According to DFT-r2SCAN, ScIn2AlN4 [Pmmm] (remark: doubtful: it includes the strain energy of another functional's geometry) has an enthalpy of mixing ΔH_mix from the Pmmm end members Sc₃AlN₄ and In₃AlN₄ of 42.35 meV per atom.